| compound | symmetry | case | theory | result |
|---|---|---|---|---|
| (001)-oriented ordered inverse spinel Zn$_{2}$SnO$_{4}$ surface | P4$_{1}$22, tetragonal | - | r2SCAN | surface energy 1.2 J/m² |
| PrAl2Si2 | P-3m1 | (10-12) surface | r2SCAN | surface energy 0.9 J/m² |
| (010)-oriented alpha-Bi$_{2}$Mo$_{3}$O$_{12}$ surface | - | - | r2SCAN | ionization potential 7.8 eV |
| Y2PS | R-3m | - | r2SCAN+rVV10, for its lowest face | surface energy 0.94 J/m²; work function 2.74 eV |
| Zn16Ti7SnO32 | C2 | - | r2SCANh | net moment 0.0 μB per atom |
| SrCa4O5 | C2/m | - | r2SCAN+rVV10 | volume 14 Å³ per atom |
| (111)-oriented Heusler Pd$_{2}$ZrAl surface | - | - | r2SCAN | surface energy 1.7 J/m² |
| (10$\bar{1}$0)-oriented hexagonal Zr$_{6}$FeGa$_{2}$ surface | P$\bar{6}$2m, hexagonal | - | r2SCAN | work function 3.7 eV |